compound & space group & method & enthalpy of formation [eV atom⁻¹] \\
\hline
Au1 Ni2 Sn1 & Fm-3m & r2SCAN & -0.06 \\